Simulation summary

| formula | symmetry | case | method | hole eff. mass (directional harmonic avg.) [m_0] | total energy per atom referenced to zero strain [meV per atom] | average in-plane stress (σxx + σyy)/2 (tensile > 0) [GPa] |
|---|---|---|---|---|---|---|
| ordered CsPbCl1.5Br1.5 | P-4m2 | -1% biaxial strain in the (001) plane | PBEsol | 0.144 | 1.605 | -0.635 |